{"formula": "pristine Co(0001)", "case": "surface Co atom (bonded to 9 Co, and to Cl of the adsorbate; level with the adsorbate-free surface's top heavy atom; one of 6 alike) beside reacted GaCl3 (split into ClGa (on Co) and 2 × Cl (on Co)), adsorbed at a surface density of 1.19 × 10¹⁴ per cm²", "xc": "r2SCAN ΔSCF on r2SCAN+rVV10 geometries", "remark": "its lab check passed, but had no case like this; other products may be lower; about the mean of a spin-split line", "Co 2p3/2 core-level shift with respect to the substrate line [eV]": -0.15, "initial-state contribution to the Co 2p3/2 core-level shift relative to the substrate peak [eV]": -0.14, "ΔBE_final(Co 2p3/2) vs. substrate peak [eV]": -0.01}